| compound | symmetry | system | functional | bond length N-O (at the defect) [Å] |
|---|---|---|---|---|
| bixbyite In2O3 | Ia-3 | N_O defect, charge +3, C1 symmetry | PBEsol at r²SCAN's lattice | 1.270 |